Computed values

With vdW-DF-cx, we obtain for SrPdZnGa2 (space group I-4m2) an E_f of -0.58 eV/atom.